Simulation summary

DFT-HSE06 gives half-Heusler ThNiSn a calculated minimum direct energy gap of 0.61 eV and a calculated energy gap including spin-orbit interaction of 0.20 eV.